Simulation summary

[transition-state theory on rev-vdW-DF2//r2SCAN+rVV10 (no better than guessing on published processes)] bare Mo(110) surface versus an amorphous Si3N4 surface with 4.3 NH2 per nm² and 4.3 NH per nm², initial uptake of tricarbonyl(cycloheptatriene)molybdenum after the inhibitor aniline (100 Pa; a layer with a one-molecule gap in each cell wherever it stays), precursor pressure of 10 Pa (remark: this method missed its lab check on sticking probabilities; first steps on ideal surfaces, not a film's selectivity; one patch of a glass that a learned potential made; the slab has a lower form; this approach missed its lab check on selectivity; uptake on Mo(110) may be too high): log10 of the uptake rate on Mo(110) over that on Si3N4 (150 °C) = 15.4, log10 of the uptake rate on Mo(110) over that on Si3N4 (250 °C) = 13.5, log10 of the uptake rate on Mo(110) over that on Si3N4 (350 °C) = 12.2
[HISS] monoclinic HfO2, Rh-on-Hf substitution, total spin moment of 0 μB in the -3 charge state and 1 μB in the -4 charge state, with a metastable structure in the -3 charge state (remark: a lower electronic state was found; one charge is never the lowest (negative U); such values missed their lab check): relaxation energy (charge -3, from the geometry of charge -4) = 1.46 eV, Huang Rhys factor (charge -3, from the geometry of charge -4) = 41, effective phonon energy (charge -3, along the -3/-4 configuration coordinate) = 31 meV, relaxation energy (charge -4, from the geometry of charge -3) = 1.60 eV, Huang Rhys factor (charge -4, from the geometry of charge -3) = 52, effective phonon energy (charge -4, along the -3/-4 configuration coordinate) = 27 meV
[PBE0-D3(BJ)/SMD//B3LYP-D4 with 12 explicit outer waters] H⁺ release from [BiF(H2O)7]²⁺ yielding [BiF(OH)(H2O)3]⁺ + 3 H2O in water (remark: the same calculation in ωB97M-V/SMD missed its lab check; the method's mean absolute error on like measurements is 2.2 log units): pKa at 25 °C = -1.3
[r2SCAN+rVV10] SiO2 (amorphous, 4.1 surface OH per nm²), O atom (in a molecule with no bond to the surface; bonded to H and C; donating an H bond to O) of intact adsorbed EtCOOH, surface concentration Γ = 0.69 nm⁻² (remark: one small patch, and a learned potential made the glass; the surface is metastable, as it has a lower form): bond length O-H = 0.98 Å, bond length O-C = 1.33 Å, hydrogen-bond length from H to its acceptor (donated to O) = 1.85 Å, height above the adsorbate-free surface's top heavy atom = -0.8 Å
[LAK on r2SCAN geometries] a-InGaZnO4, O atom (bonded to 2 In, 1 Ga and 1 Zn; 3.69 Å from the defect) at an O vacancy holding one H (charge -1; as H on metal; the missing O was bonded to 1 In, 1 Ga and 1 Zn; nearest metals Ga at 1.4 Å, In at 1.7 Å, Zn at 2.2 Å, Zn at 3.3 Å and In at 3.5 Å) (remark: such values missed their lab check; a learned potential made the glass; metals trap two of the electrons, and in HSE06 such forms are almost never as stable as charge +1): quadrupole coupling C_Q of ¹⁷O = -2.37 MHz
[r2SCAN-D4/SMD//B3LYP-D4 with 12 explicit outer waters] the aqueous equilibrium [Y(H2O)8]³⁺ + C3H2O4²⁻ ⇌ [Y(C3H2O4)(H2O)5]⁺ + 3 H2O, ligand, in any protonation state: malonate (remark: the same calculation in ωB97M-V/SMD missed its lab check; the method's mean absolute error on like measurements is 1.9 log units): log10 of the binding constant at 25 °C = 8.9
[transition-state theory with Eckart tunneling on r2SCAN-D4//ωB97X-D3(BJ)] gas-phase ligand-exchange reaction NbCl5 + SiH2Cl2 → NbHCl4 + SiHCl3 (remark: not checked against measurements): log10 of the rate constant in cm³ molecule⁻¹ s⁻¹ (100 °C, high-pressure limit) = -24.2, log10 of the rate constant in cm³ molecule⁻¹ s⁻¹ (200 °C, high-pressure limit) = -22.3, log10 of the rate constant in cm³ molecule⁻¹ s⁻¹ (300 °C, high-pressure limit) = -21.0, log10 of the rate constant in cm³ molecule⁻¹ s⁻¹ (400 °C, high-pressure limit) = -20.0
[r2SCAN+rVV10] one In atom adsorbed on freestanding graphene with an SW defect, adsorption configuration, supercell of 72 atoms excluding the adatom (remark: the atom heals the defect): work function (on the atom's side) = 3.73 eV
[ωB97M-V/C-PCM//B3LYP-D4] the aqueous oxidation of the Si-H bond of Si(GeH3)F2-H (a cluster model of SiGe) by H2O2, 3 further explicit waters, etchant at 1 mol/L, multistep oxidation (remark: this method missed its lab check; the change with temperature is unreliable; probably too high, as this functional overestimates saddles with a long O-O bond): log10 of the Eyring rate per bond in s⁻¹ (80 °C, 1 mol/L of etchant) = -3.9
[optB88-vdW//rev-vdW-DF2] the reaction cyclo[CCCHCHCH]* → cyclo[CCCCHCH]* + H* on Al/Ir-terminated IrAl(110) (remark: not checked against measurements): reaction energy (each species adsorbed separately) = 1.35 eV
[B2GP-PLYP-D3(BJ)//ωB97X-D3(BJ)] gas-phase dissociation SiMe2(OiPr) → SiMe2 + OiPr (remark: not checked against measurements): bond dissociation energy at 0 K = 3.92 eV
[HSE06] an O vacancy holding one H in amorphous In-Ga-Zn oxide (In:Ga:Zn = 1:1:2), mean over 6 sites with 1 In + 1 Ga + 2 Zn around the site (remark: a learned potential made the glass; not checked against measurements; leaves out levels buried in the valence band; some of its traps are shallow in r2SCAN, and may ionise in a larger cell): filled Kohn-Sham defect level relative to the conduction band minimum (charge -1) = -1.10 eV
[rev-vdW-DF2] Hf(NH2)I2* dissociation into HfI2* and NH2* on the Hf/N-terminated HfN(100) surface: Hf-N distance in the transition state (breaking bond) = 3.16 Å, magnitude of the transition state's imaginary frequency (rigid slab) = 208 cm-1, net Bader charge on the adsorbate in the transition state = -0.80 e, zero-point correction to the forward barrier = -0.02 eV
[r2SCAN] CuAu-type GaInAs2, vacant As site neighboring a vacant In site, In and Ga in alternate (001) planes (the real alloy is mostly random), charge 0, atom: Ga with 3 As at 2.40 to 2.42 Å, 3.1 Å from the defect: Bader charge of Ga (ground state) = 0.62 e, change in the Bader charge of Ga (from the perfect crystal) = -0.06 e
[r2SCAN+rVV10] amorphous Al2O3 with 7.2 OH per nm², thiophene adsorbed, 1.11 nm² cell (remark: includes a surface proton's move; one patch of a glass that a learned potential made; the slab has a lower form): shortest distance from the molecule's C to the surface's H = 2.24 Å, net Bader charge of the adsorbed molecule = 0.03 e
[r2SCAN-D4//ωB97X-D3(BJ)] NH2⁻ formation from Hf(NH2)3 by gas-phase DEA with loss of neutral Hf(NH2)2 (remark: not checked against measurements; the spin-orbit correction may lower a closed shell slightly too much): thermochemical threshold energy at 0 K = 4.13 eV
[rev-vdW-DF2] SiBr2(ads) → SiBr(ads) + Br(ads) on Si-terminated tetragonal WSi2(112) (remark: not checked against measurements): reaction energy (each species adsorbed separately) = -0.30 eV
[r2SCAN with semicore states] amorphous oxide of Ga and Zn in the atomic ratio 1:5, Zn atom (bonded to 4 O at 1.90 to 2.30 Å), defect-free quenched configuration #1 (remark: such values missed their lab check; a learned potential made the glass): quadrupole coupling C_Q of ⁶⁷Zn = 32.9 MHz
[r2SCAN+rVV10 with HSE06 band edges] h-BN, Sb-on-B substitution, growth conditions chosen to minimise the dopant's formation energy, chemical potentials of 0 eV (Sb) and -1.77 eV (B) referenced to the elements (remark: not converged with the cell's size; not checked against measurements): formation energy with Fermi level at valence band top (charge +1) = 4.08 eV, formation energy with Fermi level at valence band top (charge 0) = 4.79 eV, formation energy with Fermi level at valence band top (charge -1) = 9.80 eV, formation energy with Fermi level at valence band top (charge -2) = 14.57 eV, formation energy with Fermi level in mid gap = 4.79 eV
[r2SCAN+rVV10] Hf2Si2O5N2 (amorphous), reaction Si-O + H2O → Si-OH + H-O of one molecule with one Si-O bond, at one Si–O–Si bridge of 132° chosen for a low-energy transition state and product, scissile bond 1.62 Å, 3 O and 1 N around the attacked Si, 2 Si around the leaving O (remark: barely checked against measurements; a learned potential made the glass; other bonds change too; probably about 0.2 eV too low, to judge by coupled cluster on molecules; the search is unsure in glasses with a metal; includes the molecule's move from another atom, where it may react more easily): activation barrier (from the molecule's lowest state beside the bond) = 1.70 eV
[transition-state theory on optB88-vdW//r2SCAN+rVV10] model native oxide of Cu: Cu2O(100), bridging OH coverage 5.6 per nm², reaction O-H* + RuCpEt(CO)2 → O-Ru(C5H5)(CO)2* + C2H6 (RuCpEt(CO)2 = dicarbonyl(cyclopentadienyl)(ethyl)ruthenium), 10 Pa gas pressure, 1.43 nm² cell (remark: r2SCAN+rVV10 missed its lab check on sticking probabilities; with estimated vibrations): log10 of the rate constant of the reaction from the adsorbed state in s⁻¹ (250 °C) = -2.9
[r2SCAN] amorphous indium gallium zinc oxide with an atomic ratio of In:Ga:Zn = 4:2:3, In atom (bonded to 5 O; 3.79 Å from the defect) at interstitial H (charge +1; as a hydroxyl; nearest metals Zn at 2.4 Å, In at 2.5 Å, Zn at 2.5 Å, In at 2.6 Å and In at 2.6 Å) (remark: not checked against measurements; a learned potential made the glass; without the cell's charged background, about 0.2 eV higher per unit of positive charge; with the core hole its sign may differ): initial-state In 1s binding-energy shift (relative to its element's mean in the defect-free film) = -0.03 eV, initial-state In 1s binding-energy shift (relative to the same atom without the defect) = 0.01 eV
[HSE06 ΔSCF on r2SCAN geometries] zinc-blende SiGe in F-43m, Sn on Ge's site next to interstitial H, an ordered alloy, charge -1, atom: Ge with 4 Si at 2.38 to 2.40 Å, 2.7 Å from the defect (remark: such values missed their lab check; one k-point can split like atoms by about 0.3 eV): core-level Ge 2p binding-energy shift (relative to the perfect crystal) = -0.48 eV
[r2SCAN] amorphous In-Zn oxide (In:Zn = 2:1), O atom (bonded to 4 In; 3.35 Å from the defect) at interstitial H (charge -1; as H on metal; nearest metals In at 1.9 Å, In at 1.9 Å, In at 3.0 Å, In at 3.1 Å and In at 3.4 Å) (remark: such values missed their lab check; a learned potential made the glass; the structure isn't a minimum in HSE06; usually not the lowest form at this charge): quadrupole coupling C_Q of ¹⁷O = -1.59 MHz, field-gradient asymmetry η = 0.58
[PBEsol] hydroxylated (010) surface of β-Ga2O3 with terminal and bridging OH densities of 5.8 and 5.8 nm⁻² respectively, band of the O-H stretch of hydrogen-bonded OH bonded to two Ga (the 4th highest in wavenumber of 4 such; 2 modes per cell), 1.4 nm² surface cell (remark: not checked against measurements; rough, from few k-points): infrared intensity (per cell, summed over both in-plane directions) = 5300 km/mol
[PBEsol (partly with r2SCAN force constants) + T-matrix and Boltzmann transport] zinc-blende InP in F-43m, vacancy on P's site, charge +3, no free-carrier scattering (remark: the same calculation in r2SCAN missed its lab check on dopants that give free carriers; the defect's scattering is probably a little low; a lower structure may have been missed; this charge state may not be the stable one): lattice thermal conductivity at 300 K (1e17 defects/cm³) = 50.0 W/(m K), lattice thermal conductivity at 300 K (1e18 defects/cm³) = 43.6 W/(m K), lattice thermal conductivity at 300 K (1e19 defects/cm³) = 28.0 W/(m K), lattice thermal conductivity at 300 K (1e20 defects/cm³) = 13.2 W/(m K), lattice thermal conductivity at 300 K (1e21 defects/cm³) = 4.86 W/(m K)
[ωB97X-D3(BJ)] gaseous Zr(OtBu)2⁺, doublet, cation of: bis(tert-butoxo)zirconium: Zr-O distance (center to ligand) = 1.841 Å, O-Zr-O angle = 111 degrees
[RPBE at r2SCAN's lattice] hexagonal La2O3, Al-on-La substitution, charge 0, C3 but nearly C3v symmetry, local vibrational mode: the 3rd highest of 3, mainly a stretch of O-Al (remark: its lab check passed, but had no case like this): harmonic wavenumber = 587 cm-1
[optB88-vdW//rev-vdW-DF2] reaction BC* → B* + C* on Si-terminated tetragonal MoSi2(112) (remark: the same calculation in rev-vdW-DF2 missed its lab check; the saddle has no imaginary mode on a rigid slab; the surface itself rearranges): activation barrier from the adsorbed reactant = 1.79 eV
[transition-state theory on RPBE//r2SCAN+rVV10] GaN(0001) (0.75 ML OH + 0.25 ML H2O, occupying all Ga top sites), etch step *Ga + *OH + HF(g) + H2O(g) → *Ga-F + H2O(g) + H2O(g) (HF turning OH into H2O, with H2O as the proton's relay), 1.05 nm² supercell (remark: not checked against measurements; a barrierless path may exist; a lower path may exist; other bonds change too; the polar slab has an unscreened field; the products lie above the transition state; the surface is metastable, as it has a lower form): log10 of the rate constant of crossing the barrier in s⁻¹ (from the adsorbed state, 25 °C) = 4.5, log10 of the rate constant of crossing the barrier in s⁻¹ (from the adsorbed state, 250 °C) = 8.2, log10 of the rate constant of crossing the barrier in s⁻¹ (from the adsorbed state, 600 °C) = 10.2
[HSE06 on r2SCAN geometries] amorphous In-Ga-Zn oxide (In:Ga:Zn = 1:3:6), O atom (neighbours Ga at 1.90 Å (which has 3 O), Ga at 1.90 Å (4 O), Zn at 2.01 Å (4 O); 2.37 Å from the defect) at an O vacancy (charge 0; the missing O was bonded to 1 Ga and 3 Zn; nearest metals Zn at 2.1 Å, Zn at 2.1 Å, Zn at 2.5 Å, Ga at 2.6 Å and Ga at 3.1 Å) (remark: such values missed their lab check; a learned potential made the glass): quadrupole coupling C_Q of ¹⁷O = 5.34 MHz, field-gradient asymmetry η = 0.45
[transition-state theory on r2SCAN+rVV10] single Co adatom on 1 ML pseudomorphic Au/Ru(0001) (remark: not checked against measurements; the added element's arrangement is assumed; only a scale, as the barrier is under 3 kT): rate per path of hopping in the easiest direction (100 °C) = 1.9e+11 s⁻¹, rate per path of hopping in the easiest direction (250 °C) = 3.9e+11 s⁻¹, rate per path of hopping in the easiest direction (400 °C) = 5.9e+11 s⁻¹